Simulation summary

MgRhZn4 (Pmma, orthorhombic)
functional: DFT (r2SCAN)
hyperbolic spectral bandwidth Δ(ħω): 0.00 eV
avg. Im ε_inter for λ from 800 to 2500 nm: 47

Ca2AgZn7 (P-4m2, tetragonal)
functional: DFT (r2SCAN)
hyperbolic spectral bandwidth Δ(ħω): 0.00 eV
avg. Im ε_inter for λ from 800 to 2500 nm: 34

TmZn3 (Pnma, orthorhombic)
functional: DFT (r2SCAN)
hyperbolic spectral bandwidth Δ(ħω): 0.00 eV
avg. Im ε_inter for λ from 800 to 2500 nm: 39

Pt2CuZn8 (Immm)
functional: DFT (r2SCAN)
hyperbolic spectral bandwidth Δ(ħω): 0.00 eV
avg. Im ε_inter for λ from 800 to 2500 nm: 43

Ca2PdIn6 (P-3m1, trigonal)
functional: DFT (r2SCAN)
hyperbolic spectral bandwidth Δ(ħω): 0.00 eV
avg. Im ε_inter for λ from 800 to 2500 nm: 53

Ca4PdCu (C2/c, monoclinic)
functional: DFT (r2SCAN)
hyperbolic spectral bandwidth Δ(ħω): 0.00 eV
avg. Im ε_inter for λ from 800 to 2500 nm: 36

La3Mg2Ag3 (P6_3/mcm, hexagonal)
functional: DFT (r2SCAN)
hyperbolic spectral bandwidth Δ(ħω): 0.00 eV
avg. Im ε_inter for λ from 800 to 2500 nm: 43

YMg2Pd3 (P4/mmm, tetragonal)
functional: DFT (r2SCAN)
hyperbolic spectral bandwidth Δ(ħω): 0.00 eV
avg. Im ε_inter for λ from 800 to 2500 nm: 26

Y2Au4InGa3 (P-4m2, tetragonal)
functional: DFT (r2SCAN)
hyperbolic spectral bandwidth Δ(ħω): 0.00 eV
avg. Im ε_inter for λ from 800 to 2500 nm: 27

Ca5YZn6 (Cmmm)
functional: DFT (r2SCAN)
hyperbolic spectral bandwidth Δ(ħω): 0.00 eV
avg. Im ε_inter for λ from 800 to 2500 nm: 22

CaLaPdAu (Amm2, orthorhombic)
functional: DFT (r2SCAN)
hyperbolic spectral bandwidth Δ(ħω): 0.00 eV
avg. Im ε_inter for λ from 800 to 2500 nm: 30

Rb3PtP2 (C2/c, monoclinic)
functional: r²SCAN+rVV10
hyperbolic spectral bandwidth Δ(ħω): 0.70 eV
avg. Im ε_inter for λ from 800 to 2500 nm: 1.1

TaNiPt4 (Cmmm, orthorhombic)
functional: DFT (r2SCAN)
hyperbolic spectral bandwidth Δ(ħω): 0.00 eV
avg. Im ε_inter for λ from 800 to 2500 nm: 35

Sr2Zn3Ga5 (P-4m2, tetragonal)
functional: DFT (r2SCAN)
hyperbolic spectral bandwidth Δ(ħω): 0.00 eV
avg. Im ε_inter for λ from 800 to 2500 nm: 28

Nb6RhPt5 (Immm, orthorhombic)
functional: DFT (r2SCAN)
hyperbolic spectral bandwidth Δ(ħω): 0.00 eV
avg. Im ε_inter for λ from 800 to 2500 nm: 28

Sr2AgSn5 (I4mm, tetragonal)
functional: DFT (r2SCAN)
hyperbolic spectral bandwidth Δ(ħω): 0.00 eV
avg. Im ε_inter for λ from 800 to 2500 nm: 46

La2C2O (C2/c, monoclinic)
functional: DFT (r2SCAN)
hyperbolic spectral bandwidth Δ(ħω): 1.02 eV
avg. Im ε_inter for λ from 800 to 2500 nm: 15

Mg5Au4 (P6_3/mcm, hexagonal)
functional: DFT (r2SCAN)
hyperbolic spectral bandwidth Δ(ħω): 0.00 eV
avg. Im ε_inter for λ from 800 to 2500 nm: 63

La5Zn2In5 (C2/m, monoclinic)
functional: DFT (r2SCAN)
hyperbolic spectral bandwidth Δ(ħω): 0.00 eV
avg. Im ε_inter for λ from 800 to 2500 nm: 38

SrCu2GaAl (Imm2, orthorhombic)
functional: DFT (r2SCAN)
hyperbolic spectral bandwidth Δ(ħω): 0.00 eV
avg. Im ε_inter for λ from 800 to 2500 nm: 30

CoNi6Zn (P4/mmm, tetragonal)
functional: DFT (r2SCAN)
hyperbolic spectral bandwidth Δ(ħω): 0.00 eV
avg. Im ε_inter for λ from 800 to 2500 nm: 59

Y4AgAl3 (P4/mmm, tetragonal)
functional: DFT (r2SCAN)
hyperbolic spectral bandwidth Δ(ħω): 0.00 eV
avg. Im ε_inter for λ from 800 to 2500 nm: 28

Fe2Ge (P-62m, hexagonal)
functional: DFT (r2SCAN)
hyperbolic spectral bandwidth Δ(ħω): 0.00 eV
avg. Im ε_inter for λ from 800 to 2500 nm: 45

La2ZnGa10 (I4/mmm, tetragonal)
functional: DFT (r2SCAN)
hyperbolic spectral bandwidth Δ(ħω): 0.00 eV
avg. Im ε_inter for λ from 800 to 2500 nm: 47

Mg2Ni2Ga (C2/c, monoclinic)
functional: DFT (r2SCAN)
hyperbolic spectral bandwidth Δ(ħω): 0.00 eV
avg. Im ε_inter for λ from 800 to 2500 nm: 45

Ru5Rh4 (I4/mmm)
functional: DFT (r2SCAN)
hyperbolic spectral bandwidth Δ(ħω): 0.00 eV
avg. Im ε_inter for λ from 800 to 2500 nm: 104

Zr3RhPd2Al3 (P-62m, hexagonal)
functional: DFT (r2SCAN)
hyperbolic spectral bandwidth Δ(ħω): 0.00 eV
avg. Im ε_inter for λ from 800 to 2500 nm: 31

YNi4ZnSn2 (R-3m, rhombohedral)
functional: DFT (r2SCAN)
hyperbolic spectral bandwidth Δ(ħω): 0.00 eV
avg. Im ε_inter for λ from 800 to 2500 nm: 31

SnSb (Cmcm, orthorhombic)
functional: r²SCAN+rVV10
hyperbolic spectral bandwidth Δ(ħω): 0.39 eV
avg. Im ε_inter for λ from 800 to 2500 nm: 26

CaPdAl (P-62m, hexagonal)
functional: DFT (r2SCAN)
hyperbolic spectral bandwidth Δ(ħω): 0.00 eV
avg. Im ε_inter for λ from 800 to 2500 nm: 41

MgAg6Ga8 (R-3, rhombohedral)
functional: DFT (r2SCAN)
hyperbolic spectral bandwidth Δ(ħω): 0.00 eV
avg. Im ε_inter for λ from 800 to 2500 nm: 68

NdGeSi (Imma, orthorhombic)
functional: DFT (r2SCAN)
hyperbolic spectral bandwidth Δ(ħω): 0.00 eV
avg. Im ε_inter for λ from 800 to 2500 nm: 45